Q: What does r2SCAN+U shifted to the HSE06 gap give for Zr3MnRb2O8 in R3m?
A: The n⊥c (λ = 589 nm) is 1.89 and the refractive index along the c axis at 589 nm is 1.74.

Task: estimate the r2SCAN+U shifted to the HSE06 gap result for Mn2MgNa3O6 in P1.
Answer: n (λ = 589 nm, E at 23° to c) 1.95, refractive index for 589 nm light polarised at an angle of 58° to the b-axis 2.13 and refractive index at 589 nm for light polarized at 29° to a 2.18

Task: estimate the r2SCAN+rVV10 shifted to the HSE06 gap result for HgHfS2 in P3m1.
Answer: n⊥c (λ = 589 nm) 3.58 and refractive index along the c axis at 589 nm 2.85

Task: estimate the r2SCAN+rVV10 shifted to the HSE06 gap result for ThBa2S6 in P42/nmc.
Answer: n⊥c (λ = 589 nm) 2.48 and refractive index along the c axis at 589 nm 2.36

Task: estimate the r2SCAN+rVV10 shifted to the HSE06 gap result for CaPO3F·2H2O in P-1.
Answer: refractive index for 589 nm light polarised at an angle of 31° to the b-axis 1.53, n (λ = 589 nm, E at 55° to c) 1.54 and refractive index at 589 nm for light polarized at 30° to a 1.56

Q: What does r2SCAN+U shifted to the HSE06 gap give for Fe3Li3O8 in C2/m?
A: The index of refraction at 589 nm almost perpendicular to the ab-plane is 2.67, the refractive index at 589 nm for light polarized at 4° to a is 3.39 and the real part of the refractive index for E ∥ b at 589 nm is 3.44.

Q: What does r2SCAN shifted to the HSE06 gap give for Ba5Sb2O11 in C2/c?
A: The real part of the refractive index for E ∥ b at 589 nm is 1.90, the refractive index at 589 nm for light polarized at 24° to a is 1.91 and the n (λ = 589 nm, E at 26° to c) is 1.94.

Task: estimate the r2SCAN shifted to the HSE06 gap result for K2PaP2O8 in P-3.
Answer: n⊥c (λ = 589 nm) 1.58 and refractive index along the c axis at 589 nm 1.59

Task: estimate the r2SCAN+rVV10 shifted to the HSE06 gap result for AuMgLaTe3 in P21/m.
Answer: principal refractive index at 589 nm (axis close to the bc-plane normal) 3.80, real part of the refractive index for E ∥ b at 589 nm 4.04 and n (λ = 589 nm, E at 3° to c) 4.09

Q: What does r2SCAN+rVV10 shifted to the HSE06 gap give for UPb2Ag2S6 in C2/m?
A: The n (λ = 589 nm, E at 31° to c) is 3.24, the real part of the refractive index for E ∥ b at 589 nm is 3.50 and the refractive index at 589 nm for light polarized at 17° to a is 3.57.

Task: estimate the r2SCAN+rVV10 shifted to the HSE06 gap result for BiSrSe3 in P212121.
Answer: n (E ∥ a, λ = 589 nm) 4.64, real part of the refractive index for E ∥ b at 589 nm 3.44 and refractive index along the c axis at 589 nm 4.31

Q: What does r2SCAN+rVV10 shifted to the HSE06 gap give for C11H10Br2O2 in P-1?
A: The refractive index for 589 nm light polarised at an angle of 35° to the b-axis is 1.63, the n (λ = 589 nm, E at 22° to c) is 1.87 and the refractive index at 589 nm for light polarized at 37° to a is 1.92.

Task: estimate the r2SCAN+U shifted to the HSE06 gap result for Ba3CrHf2O9 in C2/m.
Answer: refractive index at 589 nm for light polarized at 35° to a 2.11, n (λ = 589 nm, E at 36° to c) 2.26 and real part of the refractive index for E ∥ b at 589 nm 2.28

Task: estimate the r2SCAN shifted to the HSE06 gap + spin-orbit coupling result for CsPb2NpO6 in R3.
Answer: n⊥c (λ = 589 nm) 2.46 and refractive index along the c axis at 589 nm 2.30

Task: estimate the r2SCAN+U shifted to the HSE06 gap result for CrMg2SbO6 in P21/m.
Answer: refractive index at 589 nm for light polarized at 37° to a 1.96, n (λ = 589 nm, E at 37° to c) 1.97 and real part of the refractive index for E ∥ b at 589 nm 2.01

Task: estimate the r2SCAN shifted to the HSE06 gap + spin-orbit coupling result for Bi2O6Se in Ccce.
Answer: n (E ∥ a, λ = 589 nm) 2.38, real part of the refractive index for E ∥ b at 589 nm 2.32 and refractive index along the c axis at 589 nm 2.38